Simulation summary

beta-Zr
functional: PBEsol
density of states within about 0.2 eV of the Fermi energy: 1.654 states/eV per atom
Fermi-surface average of vF: 4.299 10⁵ m/s

ZrMgLiNaSe4 (P2/m, monoclinic), -1% uniaxial strain along [100]
functional: HSE06
electron effective mass: 0.48 mₑ